First-principles data

compound & case & theory & Y–O distance to the leaving group [angstrom] & magnitude of the unstable-mode frequency [cm^-1] \\
\hline
the second transition state in the aqueous cleavage of the Y-O bond of Y(OH)2(H2O)-OSi(OH)3 (a cluster model of a silicate of Y) by F⁻ & 3 further explicit waters, etchant at 1 mol/L, a path on which the metal first binds the new group; at this point: Y-O breaks & B3LYP-D4/C-PCM & 3.058 & 62 \\